Calculated properties

formula, symmetry, system, theory, remark, result
clean W(110), -, "reaction C4H7O* → C3H7* + CO* at a full inhibitor layer of butanoic acid (bound by nPrCOOH → C4H7O* + O* + ½ H2; 4.0 per nm²), 1.48 nm² surface unit cell", rev-vdW-DF2//r2SCAN+rVV10, r2SCAN+rVV10 missed its lab check on layers' densities and losses; the products may lie far above their lowest places, ΔEr (products adsorbed on the surface) 1.65 eV
gas-phase reaction SEt2 → SEt + Et, -, -, a collision-limit estimate on r2SCAN-D4//PBE0-D3(BJ), not checked against measurements, log10 of an upper bound on the high-pressure rate constant in s⁻¹ at 200 °C -10.1; log10 of an upper bound on the high-pressure rate constant in s⁻¹ at 300 °C -4.8; log10 of an upper bound on the high-pressure rate constant in s⁻¹ at 400 °C -1.1
AlRh, #221, Cl-for-Al substitution, r2SCAN meta-GGA, -, defect relaxation volume (216-site supercell) 7.2 Å^3; distance from the point-defect atom to the closest rhodium atom 2.69 angstrom; Bader charge of the Cl defect atom -0.54 e
polar orthorhombic (Pca21) Hf0.5Zr0.5O2 with Si on 6.25% of the cation sites, -, "(111) film at -1% biaxial strain, one quasi-random Hf15Zr15Si2O64 cell, lowest unconstrained path found for polarization reversal in 32 formula units", r2SCAN+rVV10, not checked against measurements; the path passes a structure below both polar states, ΔEsw (switching barrier) 5.6 meV per formula unit
C-type Y2O3, -, "complex formed by an Al-for-Y substitution and H at an interstitial site, charge +1, C1 symmetry, local vibrational mode: the 2nd highest of 6, a bend or wag of H across its bond to O", r2SCAN meta-GGA, the structure may be metastable in r2SCAN, harmonic wavenumber 1014 cm⁻¹; harmonic wavenumber with deuterium substituted for the hydrogen atom of the defect 741 cm⁻¹
•Si≡O_3 centre near the polar-face 4H-SiC/SiO2 interface, -, "4.6 Å into the amorphous SiO2 from interface 1, the Si face, (0001), of 4H-SiC against SiO2, total charge 0, reaction: Si-H + HCl → Si-Cl + H2", RPBE, one path at one site in one model; the products have a lower arrangement; not checked against measurements, "energy of the reaction end point, taking the isolated charge-neutral passivated site plus HCl(g) as zero 0.19 eV"
8-formula-unit perovskite SrTiO3 cell containing 1 N and 1 F in place of O atoms, -, "relaxed to zero stress, lowest-energy configuration sampled, SG P1", r2SCAN+rVV10, not checked against measurements; its symmetry isn't settled, mean Sr–X distance (X = bonded atom) 2.744 angstrom; shortest bond distance involving strontium 2.569 angstrom; Sr effective coordination number 11.5; maximum atomic displacement of Sr relative to its ideal position 0.08 angstrom; mean Ti–X distance (X = bonded atom) 1.948 angstrom; shortest bond distance involving titanium 1.818 angstrom
NiMo3B3, #63, "crystal structure from r²SCAN, cell edges a, b, c in order of increasing length", LAK, -, G/A (ballistic) across (001) 0.487 ×10¹⁵ S/m²; G/A (ballistic) across (100) 0.490 ×10¹⁵ S/m²; G/A (ballistic) across (010) 0.528 ×10¹⁵ S/m²; G/A (ballistic) across (110) 0.507 ×10¹⁵ S/m²; G/A (ballistic) across (101) 0.493 ×10¹⁵ S/m²; G/A (ballistic) across (011) 0.538 ×10¹⁵ S/m²
selenium–strontium neutral-atom pair in isolation, -, "lowest-energy state found, with respect to the isolated atoms", scalar-relativistic PBE0, not checked against measurements, interaction energy at a separation of 0.7 Å 639.5 eV; interaction energy at a separation of 0.8 Å 391.7 eV; interaction energy at a separation of 0.9 Å 253.5 eV; interaction energy at a separation of 1 Å 168.9 eV; interaction energy at a separation of 1.1 Å 113.7 eV; interaction energy at a separation of 1.2 Å 76.59 eV
"PtSi(011) surface reaction SiH3OC(CH3)(CHC(CH3)(O)) → SiH2OC(CH3)(CHC(CH3)(O)) + H (all species adsorbed, Si termination, axes b < a < c)", -, -, harmonic transition-state theory on rev-vdW-DF2, this method missed its lab check on barriers, "log10 kb (s⁻¹ per site, unit coverages) at 300 °C 1.7; log10 of the fraction of gas-phase collisions with the surface that lead to reaction at 300 °C 0.0"
wurtzite AlN with Ca on 8.33% of the cation sites and O on 8.33% of the anion sites, -, "stress-free, one quasi-random Al44Ca4N44O4 cell, single domain", r2SCAN meta-GGA, not checked against measurements, elastic stiffness constant C11 355 GPa; elastic stiffness constant C12 138 GPa; elastic stiffness constant C13 108 GPa; elastic stiffness constant C33 319 GPa; elastic stiffness constant C44 108 GPa
H/Ge(110) at a coverage of one H on every top-layer Ge atom, -, "etch step (*Ge)(*GeH)2GeH + HCl(g) → (*Ge)(*GeH)2GeCl + H2(g) (HCl replacing H), 1.36 nm² supercell", transition-state theory on HSE06-D3(BJ)//r2SCAN+rVV10, r2SCAN+rVV10 missed its lab check on barriers, "base-10 logarithm of the reaction rate in s⁻¹ per unoccupied site, starting from the gaseous reactant at 1 Torr and 25 °C -17.1; base-10 logarithm of the reaction rate in s⁻¹ per unoccupied site, starting from the gaseous reactant at 1 Torr and 250 °C -8.3; base-10 logarithm of the reaction rate in s⁻¹ per unoccupied site, starting from the gaseous reactant at 1 Torr and 600 °C -3.5; common logarithm of the rate coefficient in s⁻¹ for crossing the barrier from the adsorbed state at 25 °C -10.9; common logarithm of the rate coefficient in s⁻¹ for crossing the barrier from the adsorbed state at 250 °C -1.1"